Relaxed structures from a DFT study of the etch step (*N)2Si(OH)2 + H2O(g) → (*N)Si(OH)3 + *NH (H2O breaking the Si-N back bond, with a neighbouring group of the surface as the proton's relay; once the site has reacted with 1 H2O) on β-Si3N4(10-10) with 4.5 NH2 and 4.5 NH per nm²

They can include metastable forms, forms that only their symmetry keeps from distorting, and reference structures, such as a clean host or a free molecule. Many lattices were held, and may come from another functional. Learned potentials proposed many of the starting structures, and made any amorphous part.

A slab (33 H, 53 N, 3 O and 36 Si atoms), relaxed in r2SCAN+rVV10 with the first 48 atoms held:
125
Lattice="11.5584 0 0 -1.5723 11.451 0 0 0 22.5" pbc="T T F"
H 10.96 0.42 6
H 8.77 2.33 6
H 6.58 4.23 6
H 4.39 6.14 6
H 2.2 8.05 6
H 0.01 9.96 6
H 4.84 0.96 7.16
H 2.65 2.87 7.16
H 0.46 4.78 7.16
H 9.83 6.69 7.16
H 7.64 8.6 7.16
H 5.45 10.5 7.16
Si 10.87 0.32 7.48
Si 8.68 2.23 7.48
Si 6.49 4.13 7.48
Si 4.31 6.04 7.48
Si 2.12 7.95 7.48
Si -0.07 9.86 7.48
N 5.23 0.48 7.96
N 9.25 0.66 7.98
N 3.04 2.39 7.96
N 7.06 2.57 7.98
N 0.86 4.29 7.96
N 4.87 4.48 7.98
N 10.23 6.2 7.96
N 2.68 6.39 7.98
N 8.04 8.11 7.96
N 0.49 8.3 7.98
N 5.85 10.02 7.96
N 9.86 10.21 7.98
N 0.35 1.51 8.18
N 9.72 3.42 8.18
N 7.54 5.33 8.18
N 5.35 7.24 8.18
N 3.16 9.15 8.18
N 0.97 11.05 8.18
Si 2 1.19 8.63
Si -0.19 3.1 8.63
Si 9.18 5 8.63
Si 6.99 6.91 8.63
Si 4.8 8.82 8.63
Si 2.61 10.73 8.63
Si 6.14 1.52 9
Si 3.95 3.42 9
Si 1.76 5.33 9
Si -0.43 7.24 9
Si 8.94 9.15 9
Si 6.75 11.06 9
N 7.262 0.613 9.939
N 5.073 2.517 9.937
N 2.882 4.424 9.945
N 0.691 6.311 9.933
N 10.033 8.221 9.932
N 7.865 10.139 9.948
N 2.12 1.262 10.368
N -0.065 3.178 10.37
N 9.298 5.089 10.369
N 7.099 7.001 10.37
N 4.887 8.882 10.367
N 2.733 10.817 10.365
Si 3.277 0.399 11.326
Si 1.071 2.276 11.329
Si 10.438 4.19 11.325
Si 8.24 6.099 11.322
Si 6.05 8.01 11.331
Si 3.889 9.935 11.323
Si 7.423 0.768 11.655
Si 5.225 2.673 11.651
Si 3.024 4.59 11.663
Si 0.83 6.463 11.657
Si 10.173 8.371 11.651
H 0.864 8.743 11.669
Si 8.021 10.303 11.668
N 0.243 8.023 12.034
N 9.059 0.441 12.133
N 6.865 2.352 12.115
N 4.665 4.251 12.119
N 2.487 6.186 12.135
N 9.68 9.976 12.109
N 4.19 1.486 12.285
N 1.984 3.373 12.302
N -0.198 5.261 12.305
N 9.155 7.168 12.29
N 6.974 9.098 12.281
N 4.822 11.016 12.262
N 0.212 1.239 12.43
N 9.562 3.168 12.427
N 7.357 5.087 12.435
N 5.16 7.002 12.443
N 3.034 9.001 12.533
N 0.886 10.87 12.526
Si 10.131 1.577 12.879
Si 7.918 3.495 12.856
Si 5.702 5.415 12.854
Si 3.51 7.379 12.897
Si -0.794 11.092 12.869
H 2.353 2.92 13.13
H 4.425 1.094 13.195
H 0.128 4.834 13.162
H 4.986 10.711 13.214
H 9.272 6.911 13.259
H 6.785 9.078 13.276
Si 1.947 9.924 13.553
O 2.771 11.028 14.456
N 10.073 1.287 14.585
N 7.809 3.162 14.555
N 5.43 5.178 14.555
N 3.488 7.336 14.64
O 1.169 8.936 14.591
N -0.89 10.746 14.577
H 5.093 4.265 14.827
H 0.261 9.283 14.75
H 6.886 2.971 14.919
H 3.579 10.65 14.86
H 9.719 10.843 14.927
H 9.188 1.604 14.975
H 3.916 6.485 15
H 2.572 7.503 15.048
H 4.508 8.688 15.022
H 10.824 1.738 15.097
O 5.022 9.557 15.101
H 8.293 3.793 15.182
H 6.135 5.492 15.208
H -0.3 11.344 15.15
H 5.438 9.55 15.967

A slab (33 H, 53 N, 3 O and 36 Si atoms), relaxed in r2SCAN+rVV10 with the first 48 atoms held:
125
Lattice="11.5584 0 0 -1.5723 11.451 0 0 0 22.5" pbc="T T F"
H 10.96 0.42 6
H 8.77 2.33 6
H 6.58 4.23 6
H 4.39 6.14 6
H 2.2 8.05 6
H 0.01 9.96 6
H 4.84 0.96 7.16
H 2.65 2.87 7.16
H 0.46 4.78 7.16
H 9.83 6.69 7.16
H 7.64 8.6 7.16
H 5.45 10.5 7.16
Si 10.87 0.32 7.48
Si 8.68 2.23 7.48
Si 6.49 4.13 7.48
Si 4.31 6.04 7.48
Si 2.12 7.95 7.48
Si -0.07 9.86 7.48
N 5.23 0.48 7.96
N 9.25 0.66 7.98
N 3.04 2.39 7.96
N 7.06 2.57 7.98
N 0.86 4.29 7.96
N 4.87 4.48 7.98
N 10.23 6.2 7.96
N 2.68 6.39 7.98
N 8.04 8.11 7.96
N 0.49 8.3 7.98
N 5.85 10.02 7.96
N 9.86 10.21 7.98
N 0.35 1.51 8.18
N 9.72 3.42 8.18
N 7.54 5.33 8.18
N 5.35 7.24 8.18
N 3.16 9.15 8.18
N 0.97 11.05 8.18
Si 2 1.19 8.63
Si -0.19 3.1 8.63
Si 9.18 5 8.63
Si 6.99 6.91 8.63
Si 4.8 8.82 8.63
Si 2.61 10.73 8.63
Si 6.14 1.52 9
Si 3.95 3.42 9
Si 1.76 5.33 9
Si -0.43 7.24 9
Si 8.94 9.15 9
Si 6.75 11.06 9
N 7.259 0.607 9.942
N 5.082 2.53 9.931
N 2.883 4.42 9.945
N 0.684 6.311 9.933
N 10.037 8.223 9.937
N 7.864 10.142 9.947
N 2.101 1.237 10.366
N -0.072 3.165 10.372
N 9.291 5.077 10.371
N 7.099 6.997 10.371
N 4.898 8.9 10.373
N 2.746 10.83 10.355
Si 3.254 0.353 11.34
Si 1.064 2.251 11.33
Si 10.427 4.17 11.324
Si 8.239 6.095 11.322
Si 6.064 8.031 11.323
Si 3.878 9.953 11.328
Si 5.215 2.666 11.643
Si 7.42 0.764 11.658
Si 3.015 4.569 11.661
Si 0.803 6.464 11.653
Si 10.171 8.372 11.663
Si 8.045 10.314 11.664
H 0.854 8.777 11.994
N 9.061 0.444 12.129
N 6.859 2.347 12.104
N 4.659 4.247 12.147
N 2.471 6.179 12.101
N 0.213 7.991 12.114
N 9.692 9.979 12.111
N 4.162 1.498 12.236
N 1.963 3.373 12.304
N -0.217 5.251 12.304
N 9.135 7.168 12.31
N 6.994 9.104 12.282
N 4.806 11.027 12.287
N 0.219 1.224 12.446
N 9.553 3.161 12.44
N 7.349 5.078 12.432
N 5.152 7.015 12.429
N 3.035 9.034 12.54
N 0.934 10.815 12.549
Si 7.904 3.483 12.849
Si 5.7 5.427 12.84
Si 3.486 7.407 12.753
Si 10.139 1.566 12.889
Si -0.736 11.071 12.882
H 0.129 4.805 13.144
H 4.142 1.28 13.23
H 2.299 2.936 13.153
H 9.496 6.743 13.155
H 7.14 8.817 13.24
H 4.989 10.682 13.223
Si 2.176 10.041 13.847
N 7.712 3.154 14.543
O 3.73 0.149 14.588
N 10.065 1.29 14.596
N 5.435 5.324 14.577
N 3.318 7.153 14.558
N -0.891 10.721 14.58
O 1.226 9.008 14.716
H 0.286 9.297 14.7
H 6.86 2.704 14.843
H 3.922 6.355 14.842
H 2.34 7.061 14.83
H 5.409 4.376 14.928
H 3.633 8.085 14.948
O 3.667 9.707 14.881
H 9.719 10.829 14.925
H 9.203 1.643 15.001
H 10.849 1.676 15.109
H 6.13 5.826 15.122
H 4.471 0.236 15.193
H 8.054 3.795 15.245
H -0.271 11.279 15.16
H 3.457 9.914 15.799

A slab (33 H, 53 N, 3 O and 36 Si atoms), relaxed in r2SCAN+rVV10 with the first 48 atoms held:
125
Lattice="11.5584 0 0 -1.5723 11.451 0 0 0 22.5" pbc="T T F"
H 10.96 0.42 6
H 8.77 2.33 6
H 6.58 4.23 6
H 4.39 6.14 6
H 2.2 8.05 6
H 0.01 9.96 6
H 4.84 0.96 7.16
H 2.65 2.87 7.16
H 0.46 4.78 7.16
H 9.83 6.69 7.16
H 7.64 8.6 7.16
H 5.45 10.5 7.16
Si 10.87 0.32 7.48
Si 8.68 2.23 7.48
Si 6.49 4.13 7.48
Si 4.31 6.04 7.48
Si 2.12 7.95 7.48
Si -0.07 9.86 7.48
N 5.23 0.48 7.96
N 9.25 0.66 7.98
N 3.04 2.39 7.96
N 7.06 2.57 7.98
N 0.86 4.29 7.96
N 4.87 4.48 7.98
N 10.23 6.2 7.96
N 2.68 6.39 7.98
N 8.04 8.11 7.96
N 0.49 8.3 7.98
N 5.85 10.02 7.96
N 9.86 10.21 7.98
N 0.35 1.51 8.18
N 9.72 3.42 8.18
N 7.54 5.33 8.18
N 5.35 7.24 8.18
N 3.16 9.15 8.18
N 0.97 11.05 8.18
Si 2 1.19 8.63
Si -0.19 3.1 8.63
Si 9.18 5 8.63
Si 6.99 6.91 8.63
Si 4.8 8.82 8.63
Si 2.61 10.73 8.63
Si 6.14 1.52 9
Si 3.95 3.42 9
Si 1.76 5.33 9
Si -0.43 7.24 9
Si 8.94 9.15 9
Si 6.75 11.06 9
N 7.268 0.619 9.934
N 5.075 2.522 9.936
N 0.684 6.308 9.939
N 10.033 8.22 9.938
N 7.863 10.142 9.946
N 2.881 4.419 9.951
N 2.099 1.236 10.365
N -0.079 3.159 10.371
N 9.285 5.073 10.372
N 7.093 6.988 10.373
N 4.905 8.903 10.374
N 2.755 10.845 10.354
Si 3.242 0.344 11.339
Si 1.051 2.237 11.328
Si 10.414 4.154 11.321
Si 8.223 6.076 11.323
Si 6.048 8.009 11.319
Si 3.858 9.94 11.326
Si 7.408 0.754 11.653
Si 5.202 2.647 11.651
Si 3.004 4.554 11.672
Si 0.792 6.446 11.664
Si 10.158 8.355 11.666
Si 8.039 10.303 11.662
H 0.841 8.749 12.016
N 9.044 0.424 12.131
N 6.844 2.326 12.101
N 2.454 6.154 12.137
N 0.192 7.968 12.125
N 9.672 9.957 12.119
N 4.643 4.223 12.161
N 4.187 1.445 12.253
N 1.957 3.347 12.303
N -0.238 5.235 12.307
N 9.107 7.158 12.321
N 6.975 9.088 12.309
N 4.85 10.967 12.321
N 0.197 1.207 12.433
N 9.531 3.144 12.427
N 7.329 5.06 12.426
N 5.13 6.998 12.417
N 2.988 9.013 12.491
N 0.908 10.8 12.523
Si 7.883 3.467 12.848
Si 5.679 5.412 12.848
Si 3.464 7.408 12.754
H 5.495 10.327 12.797
Si 10.122 1.555 12.886
Si -0.756 11.058 12.884
H 9.519 6.692 13.122
H 7.364 8.617 13.119
H 2.254 2.936 13.18
H 0.098 4.797 13.156
H 4.117 1.277 13.256
Si 2.122 10.075 13.856
H 4.32 10.288 14.371
N 7.674 3.149 14.533
O 3.506 0.155 14.648
N 10.061 1.302 14.593
N 5.414 5.328 14.581
N 3.332 7.237 14.577
N -0.903 10.711 14.577
O 1.229 8.963 14.686
H 0.291 9.251 14.723
H 6.89 2.593 14.837
O 3.593 9.862 14.843
H 5.422 4.381 14.94
H 3.9 6.428 14.888
H 2.352 7.208 14.865
H 3.676 8.16 14.947
H 9.711 10.81 14.933
H 9.215 1.668 15.016
H 10.867 1.658 15.094
H 6.101 5.851 15.117
H -0.267 11.262 15.148
H 8.016 3.76 15.259
H 4.089 0.113 15.416

A slab (33 H, 53 N, 3 O and 36 Si atoms), relaxed in r2SCAN+rVV10 with the first 48 atoms held:
125
Lattice="11.5584 0 0 -1.5723 11.451 0 0 0 22.5" pbc="T T F"
H 10.96 0.42 6
H 8.77 2.33 6
H 6.58 4.23 6
H 4.39 6.14 6
H 2.2 8.05 6
H 0.01 9.96 6
H 4.84 0.96 7.16
H 2.65 2.87 7.16
H 0.46 4.78 7.16
H 9.83 6.69 7.16
H 7.64 8.6 7.16
H 5.45 10.5 7.16
Si 10.87 0.32 7.48
Si 8.68 2.23 7.48
Si 6.49 4.13 7.48
Si 4.31 6.04 7.48
Si 2.12 7.95 7.48
Si -0.07 9.86 7.48
N 5.23 0.48 7.96
N 9.25 0.66 7.98
N 3.04 2.39 7.96
N 7.06 2.57 7.98
N 0.86 4.29 7.96
N 4.87 4.48 7.98
N 10.23 6.2 7.96
N 2.68 6.39 7.98
N 8.04 8.11 7.96
N 0.49 8.3 7.98
N 5.85 10.02 7.96
N 9.86 10.21 7.98
N 0.35 1.51 8.18
N 9.72 3.42 8.18
N 7.54 5.33 8.18
N 5.35 7.24 8.18
N 3.16 9.15 8.18
N 0.97 11.05 8.18
Si 2 1.19 8.63
Si -0.19 3.1 8.63
Si 9.18 5 8.63
Si 6.99 6.91 8.63
Si 4.8 8.82 8.63
Si 2.61 10.73 8.63
Si 6.14 1.52 9
Si 3.95 3.42 9
Si 1.76 5.33 9
Si -0.43 7.24 9
Si 8.94 9.15 9
Si 6.75 11.06 9
N 7.263 0.615 9.93
N 5.072 2.517 9.934
N 10.047 8.224 9.941
N 7.869 10.15 9.937
N 2.873 4.404 9.962
N 0.687 6.312 9.953
N 4.973 8.955 10.336
N 2.057 1.21 10.38
N -0.105 3.148 10.37
N 9.279 5.076 10.369
N 7.111 6.997 10.364
N 2.72 10.873 10.367
Si 1.009 2.221 11.334
Si 10.392 4.15 11.32
Si 8.221 6.081 11.322
Si 6.046 8.013 11.295
Si 3.818 9.883 11.297
Si 3.228 0.369 11.367
Si 7.382 0.732 11.645
Si 5.208 2.654 11.643
Si 8.018 10.293 11.645
Si 2.989 4.514 11.693
Si 0.793 6.43 11.689
Si 10.185 8.356 11.666
N 9.012 0.407 12.137
N 6.838 2.311 12.085
N 9.665 9.962 12.069
N 4.637 4.202 12.174
N 2.431 6.077 12.207
N 0.205 7.963 12.188
H 0.946 8.678 12.162
N 4.2 1.45 12.273
N 1.944 3.299 12.299
N -0.261 5.222 12.309
N 9.115 7.166 12.321
N 2.949 8.872 12.262
N 6.977 9.073 12.312
N 4.825 10.932 12.306
N 9.489 3.152 12.423
N 7.315 5.064 12.418
N 5.129 6.969 12.352
N 0.116 1.237 12.459
Si 3.464 7.389 12.649
N 0.821 11.01 12.693
Si 7.843 3.474 12.839
Si 5.661 5.415 12.848
H 5.473 10.29 12.778
Si 10.045 1.572 12.892
Si -0.894 11.096 12.907
H 7.438 8.55 13.05
H 9.534 6.688 13.11
H 3.905 1.601 13.23
H 0.03 4.816 13.189
H 2.05 3.024 13.268
H 3.873 11.005 13.61
Si 1.684 10.761 14.212
O 3.28 10.858 14.418
N 7.495 3.22 14.515
N 3.324 7.447 14.52
N 9.968 1.346 14.605
N 5.366 5.405 14.573
N -1.186 10.639 14.561
H 9.386 10.483 14.729
H 7.081 2.342 14.794
H 2.367 7.733 14.772
H 3.899 8.233 14.829
H 0.244 9.347 14.946
H 5.587 4.496 14.97
H 3.656 6.582 14.963
O 1.223 9.368 14.962
O 2.704 0.636 15.097
H 9.12 1.662 15.053
H 10.767 1.704 15.113
H 5.963 6.072 15.058
H 8.011 3.658 15.264
H -0.851 11.294 15.259
H 3.287 0.808 15.843

A slab (33 H, 53 N, 3 O and 36 Si atoms), relaxed in r2SCAN+rVV10 with the first 48 atoms held:
125
Lattice="11.5584 0 0 -1.5723 11.451 0 0 0 22.5" pbc="T T F"
H 10.96 0.42 6
H 8.77 2.33 6
H 6.58 4.23 6
H 4.39 6.14 6
H 2.2 8.05 6
H 0.01 9.96 6
H 4.84 0.96 7.16
H 2.65 2.87 7.16
H 0.46 4.78 7.16
H 9.83 6.69 7.16
H 7.64 8.6 7.16
H 5.45 10.5 7.16
Si 10.87 0.32 7.48
Si 8.68 2.23 7.48
Si 6.49 4.13 7.48
Si 4.31 6.04 7.48
Si 2.12 7.95 7.48
Si -0.07 9.86 7.48
N 5.23 0.48 7.96
N 9.25 0.66 7.98
N 3.04 2.39 7.96
N 7.06 2.57 7.98
N 0.86 4.29 7.96
N 4.87 4.48 7.98
N 10.23 6.2 7.96
N 2.68 6.39 7.98
N 8.04 8.11 7.96
N 0.49 8.3 7.98
N 5.85 10.02 7.96
N 9.86 10.21 7.98
N 0.35 1.51 8.18
N 9.72 3.42 8.18
N 7.54 5.33 8.18
N 5.35 7.24 8.18
N 3.16 9.15 8.18
N 0.97 11.05 8.18
Si 2 1.19 8.63
Si -0.19 3.1 8.63
Si 9.18 5 8.63
Si 6.99 6.91 8.63
Si 4.8 8.82 8.63
Si 2.61 10.73 8.63
Si 6.14 1.52 9
Si 3.95 3.42 9
Si 1.76 5.33 9
Si -0.43 7.24 9
Si 8.94 9.15 9
Si 6.75 11.06 9
N 7.264 0.615 9.931
N 5.072 2.517 9.934
N 10.047 8.223 9.941
N 7.869 10.151 9.937
N 2.873 4.404 9.962
N 0.687 6.312 9.954
N 4.973 8.956 10.337
N 2.058 1.21 10.38
N -0.105 3.148 10.37
N 9.279 5.077 10.369
N 7.111 6.998 10.364
N 2.72 10.874 10.367
Si 1.009 2.221 11.333
Si 10.392 4.151 11.321
Si 8.221 6.082 11.322
Si 6.047 8.014 11.296
Si 3.819 9.884 11.298
Si 3.229 0.37 11.367
Si 7.383 0.734 11.646
Si 5.208 2.655 11.643
Si 8.019 10.295 11.645
Si 2.989 4.514 11.693
Si 0.793 6.43 11.69
Si 10.185 8.356 11.666
N 9.014 0.409 12.138
N 6.839 2.312 12.085
N 9.666 9.962 12.068
N 4.638 4.203 12.174
N 2.431 6.077 12.208
N 0.205 7.963 12.189
H 0.946 8.678 12.162
N 4.199 1.452 12.274
N 1.943 3.299 12.299
N -0.261 5.223 12.31
N 9.115 7.167 12.32
N 2.95 8.873 12.262
N 6.978 9.074 12.312
N 4.825 10.934 12.306
N 9.488 3.153 12.422
N 7.315 5.066 12.419
N 5.129 6.971 12.353
N 0.117 1.237 12.457
Si 3.464 7.389 12.649
N 0.821 11.01 12.692
Si 7.843 3.476 12.839
Si 5.662 5.417 12.849
H 5.473 10.292 12.78
Si 10.047 1.575 12.894
Si -0.894 11.096 12.905
H 9.528 6.695 13.117
H 7.439 8.551 13.05
H 3.905 1.602 13.23
H 0.032 4.814 13.188
H 2.05 3.021 13.266
H 3.873 11.007 13.611
Si 1.683 10.762 14.211
O 3.279 10.86 14.418
N 7.499 3.223 14.516
N 3.315 7.45 14.52
N 9.974 1.364 14.609
N 5.367 5.41 14.574
N -1.19 10.641 14.559
H 9.384 10.477 14.728
H 7.08 2.35 14.803
H 2.362 7.758 14.761
H 3.904 8.223 14.835
H 0.243 9.347 14.945
H 5.595 4.505 14.975
H 3.623 6.581 14.969
O 1.222 9.37 14.961
O 2.698 0.636 15.095
H 9.147 1.733 15.056
H 10.794 1.69 15.105
H 5.957 6.085 15.056
H 8.004 3.675 15.264
H -0.855 11.293 15.26
H 3.27 0.803 15.85

A slab (33 H, 53 N, 3 O and 36 Si atoms), relaxed in r2SCAN+rVV10 with the first 48 atoms held:
125
Lattice="11.5584 0 0 -1.5723 11.451 0 0 0 22.5" pbc="T T F"
H 10.96 0.42 6
H 8.77 2.33 6
H 6.58 4.23 6
H 4.39 6.14 6
H 2.2 8.05 6
H 0.01 9.96 6
H 4.84 0.96 7.16
H 2.65 2.87 7.16
H 0.46 4.78 7.16
H 9.83 6.69 7.16
H 7.64 8.6 7.16
H 5.45 10.5 7.16
Si 10.87 0.32 7.48
Si 8.68 2.23 7.48
Si 6.49 4.13 7.48
Si 4.31 6.04 7.48
Si 2.12 7.95 7.48
Si -0.07 9.86 7.48
N 5.23 0.48 7.96
N 9.25 0.66 7.98
N 3.04 2.39 7.96
N 7.06 2.57 7.98
N 0.86 4.29 7.96
N 4.87 4.48 7.98
N 10.23 6.2 7.96
N 2.68 6.39 7.98
N 8.04 8.11 7.96
N 0.49 8.3 7.98
N 5.85 10.02 7.96
N 9.86 10.21 7.98
N 0.35 1.51 8.18
N 9.72 3.42 8.18
N 7.54 5.33 8.18
N 5.35 7.24 8.18
N 3.16 9.15 8.18
N 0.97 11.05 8.18
Si 2 1.19 8.63
Si -0.19 3.1 8.63
Si 9.18 5 8.63
Si 6.99 6.91 8.63
Si 4.8 8.82 8.63
Si 2.61 10.73 8.63
Si 6.14 1.52 9
Si 3.95 3.42 9
Si 1.76 5.33 9
Si -0.43 7.24 9
Si 8.94 9.15 9
Si 6.75 11.06 9
N 7.257 0.606 9.929
N 5.078 2.513 9.919
N 2.876 4.401 9.948
N 0.691 6.318 9.949
N 10.049 8.228 9.941
N 7.862 10.147 9.939
N 2.067 1.231 10.379
N -0.097 3.174 10.365
N 9.283 5.093 10.364
N 7.097 7.002 10.367
N 4.922 8.917 10.358
N 2.707 10.842 10.399
Si 1.029 2.266 11.332
Si 10.415 4.189 11.32
Si 8.231 6.102 11.321
Si 6.037 7.998 11.332
Si 3.885 9.935 11.309
Si 3.237 0.412 11.377
Si 7.42 0.775 11.636
Si 5.238 2.689 11.619
Si 8.026 10.309 11.646
Si 3.028 4.56 11.669
Si 0.842 6.466 11.681
Si 10.203 8.377 11.663
N 9.043 0.439 12.127
N 6.874 2.351 12.05
N 4.683 4.235 12.12
N 2.495 6.143 12.131
N 9.684 9.989 12.062
N 0.241 8.004 12.17
H 0.93 8.757 12.19
N 4.216 1.499 12.268
N 1.988 3.337 12.281
N -0.217 5.261 12.287
N 9.132 7.194 12.298
N 6.963 9.108 12.296
N 4.83 11.009 12.311
N 9.516 3.196 12.429
N 7.348 5.092 12.434
N 5.164 6.974 12.425
N 0.131 1.285 12.452
N 3.14 8.916 12.463
N 0.822 11.094 12.73
Si 7.87 3.506 12.837
Si 10.065 1.616 12.901
Si 5.696 5.417 12.883
Si 3.519 7.319 12.916
H 5.421 10.397 12.881
Si -0.904 11.145 12.901
H 3.768 1.815 13.12
H 9.393 6.821 13.202
H 7.284 8.684 13.159
H 1.91 3.219 13.284
H -0.127 5.015 13.264
H 3.058 9.428 13.342
H 3.783 11.332 13.618
Si 1.603 11.081 14.306
O 3.213 11.098 14.405
N 7.583 3.179 14.509
N 9.963 1.409 14.611
N 5.354 5.339 14.564
N 3.291 7.366 14.617
N -1.228 10.72 14.559
H 9.352 10.496 14.694
H 6.84 2.547 14.765
O 2.607 1.021 15.029
H 9.127 1.842 14.994
H 2.595 8.028 14.952
H 10.769 1.769 15.109
H 5.558 4.508 15.093
H 5.447 6.179 15.117
H 3.223 6.49 15.113
H 0.251 9.614 15.104
H 7.786 3.849 15.235
O 1.221 9.737 15.153
H -0.998 11.432 15.243
H 3.059 1.219 15.855

A slab (33 H, 53 N, 3 O and 36 Si atoms), relaxed in r2SCAN+rVV10 with the first 48 atoms held:
125
Lattice="11.5584 0 0 -1.5723 11.451 0 0 0 22.5" pbc="T T F"
H 10.96 0.42 6
H 8.77 2.33 6
H 6.58 4.23 6
H 4.39 6.14 6
H 2.2 8.05 6
H 0.01 9.96 6
H 4.84 0.96 7.16
H 2.65 2.87 7.16
H 0.46 4.78 7.16
H 9.83 6.69 7.16
H 7.64 8.6 7.16
H 5.45 10.5 7.16
Si 10.87 0.32 7.48
Si 8.68 2.23 7.48
Si 6.49 4.13 7.48
Si 4.31 6.04 7.48
Si 2.12 7.95 7.48
Si -0.07 9.86 7.48
N 5.23 0.48 7.96
N 9.25 0.66 7.98
N 3.04 2.39 7.96
N 7.06 2.57 7.98
N 0.86 4.29 7.96
N 4.87 4.48 7.98
N 10.23 6.2 7.96
N 2.68 6.39 7.98
N 8.04 8.11 7.96
N 0.49 8.3 7.98
N 5.85 10.02 7.96
N 9.86 10.21 7.98
N 0.35 1.51 8.18
N 9.72 3.42 8.18
N 7.54 5.33 8.18
N 5.35 7.24 8.18
N 3.16 9.15 8.18
N 0.97 11.05 8.18
Si 2 1.19 8.63
Si -0.19 3.1 8.63
Si 9.18 5 8.63
Si 6.99 6.91 8.63
Si 4.8 8.82 8.63
Si 2.61 10.73 8.63
Si 6.14 1.52 9
Si 3.95 3.42 9
Si 1.76 5.33 9
Si -0.43 7.24 9
Si 8.94 9.15 9
Si 6.75 11.06 9
N 7.259 0.612 9.937
N 5.077 2.518 9.934
N 2.875 4.41 9.948
N 0.684 6.309 9.933
N 10.036 8.226 9.936
N 7.866 10.143 9.945
N 2.094 1.241 10.363
N -0.076 3.166 10.368
N 9.294 5.079 10.369
N 7.098 6.99 10.371
N 4.915 8.904 10.372
N 2.752 10.84 10.371
Si 3.263 0.395 11.324
Si 1.054 2.257 11.328
Si 10.422 4.164 11.324
Si 8.225 6.074 11.323
Si 6.042 7.99 11.332
Si 3.885 9.93 11.321
Si 5.221 2.688 11.649
Si 7.41 0.773 11.655
Si 3.011 4.567 11.672
Si 0.809 6.443 11.657
Si 10.155 8.354 11.66
H 0.838 8.724 11.724
Si 8.024 10.298 11.661
N 9.042 0.424 12.12
N 6.859 2.35 12.101
N 4.652 4.251 12.14
N 2.457 6.16 12.12
N 0.217 7.994 12.07
N 9.667 9.957 12.128
N 4.196 1.48 12.253
N 1.966 3.351 12.297
N -0.237 5.253 12.312
N 9.117 7.161 12.318
N 6.969 9.085 12.304
N 4.835 10.989 12.324
N 0.194 1.219 12.426
N 9.554 3.14 12.423
N 7.345 5.059 12.42
N 5.14 6.986 12.427
N 3.023 8.967 12.496
N 0.888 10.861 12.526
Si 10.115 1.553 12.881
Si 7.915 3.478 12.872
Si 5.708 5.404 12.884
Si 3.486 7.335 12.88
H 5.422 10.387 12.907
Si -0.797 11.083 12.882
H 9.496 6.714 13.145
H 7.334 8.637 13.137
H 3.894 1.585 13.216
H 2.149 3.024 13.24
H 0.107 4.816 13.158
Si 1.988 9.915 13.547
H 3.695 11.26 13.798
O 2.967 10.949 14.39
N 10.031 1.241 14.574
N 7.817 3.181 14.57
N 5.613 5.14 14.592
N 3.341 7.056 14.582
N -0.879 10.766 14.591
O 1.198 9.054 14.665
H 0.286 9.433 14.789
H 6.899 3.408 14.946
H 2.388 7.186 14.911
H 9.724 10.784 14.935
H 3.58 0.832 15.03
H 9.128 1.482 14.973
H 4.708 5.442 14.952
H 1.216 0.007 15.128
O 2.94 1.578 15.119
H 10.763 1.67 15.129
H 8.514 3.669 15.123
H 6.331 5.627 15.119
H 3.923 7.667 15.148
H 3.327 2.164 15.777
